DFT results

Sb2Se2S (space group R-3m, rhombohedral), orbitals: S Sb Se / r²SCAN+D4 / monolayer CBM Se(p) fraction 11 %